When Cd2Mg2Cs4As3P in Fmm2 is calculated with HSE, the mean distance from As to its 4 nearest neighbours is 2.775 Å. We ran HSE on Al2GaInAs2Sb2 in P2 and found that its mean distance from As to its 4 nearest neighbours is 2.549 Å. We ran HSE on AlGaInAs3 in Cc and found that its mean distance from As to its 4 nearest neighbours is 2.522 Å. We ran r²SCAN on InGa2AlSb3As in Amm2 and found that its mean distance from As to its 4 nearest neighbours is 2.579 Å. When CdMgCs2AsP in I2_12_12_1 is calculated with HSE, the mean distance from As to its 4 nearest neighbours is 2.776 Å. We ran HSE on B4As3P in Cm and found that its mean distance from As to its 4 nearest neighbours is 2.055 Å and its mean distance from P to its 4 nearest neighbours is 1.993 Å. When GaAl3As2PSb in Pm is calculated with HSE, the mean distance from As to its 4 nearest neighbours is 2.481 Å and the mean distance from P to its 4 nearest neighbours is 2.423 Å. When Ga2ZnSiAs3P in Cm is calculated with HSE, the mean distance from As to its 4 nearest neighbours is 2.434 Å and the mean distance from P to its 4 nearest neighbours is 2.356 Å. We ran r²SCAN on Ga4InAs2N2Sb in Cm and found that its mean distance from As to its 4 nearest neighbours is 2.468 Å and its mean distance from N to its 4 nearest neighbours is 2.103 Å. We ran r²SCAN on Cd3Al3Sb2AsSe3 in Cm and found that its mean distance from As to its 4 nearest neighbours is 2.514 Å and its mean distance from Sb to its 4 nearest neighbours is 2.687 Å.